Calculated properties

We ran PET-OMAD-S+D3(BJ) (machine-learned potential) on MgSnN2 [I-42d, #122] and found that its atomic volume is 14 Å³/atom. When Al4P2AsSb [P-42m] is calculated with DFT-PBE, the atomic volume is 24 Å³/atom.